Computed values

RhMg2Sr (Cmcm, orthorhombic), (001) slab, 12.0 Å film by LDA → work function Φ 3.42 eV
BaAg2Al (P63/mmc), (10-10) surface, 4.0 Å film by r²SCAN+SOC → work function Φ 3.39 eV
Mo5Ti3 (C2/m, monoclinic), (010) slab, 11.2 Å film by vdW-DF3-opt1 → work function Φ 4.72 eV
InAuPd (R-3m, rhombohedral), (11-20) slab, 8.8 Å film by LDA → work function Φ 4.73 eV
MgTaIrZn (F-43m), (110) surface, 4.4 Å film by HSE06 (remark: doubtful) → work function Φ 4.05 eV
U2Ru2Sn (P4/mbm), (100) surface, 7.5 Å film by r²SCAN+SOC → work function Φ 3.26 eV
PdTi2N (P63/mmc, hexagonal), (11-20) slab, 4.4 Å film by r²SCAN+D3(BJ)-ATM → work function Φ 3.67 eV
Bi2Y2Ba2S (I4/mmm, tetragonal), (100) slab, 12.9 Å film by BEEF-vdW → work function Φ 2.90 eV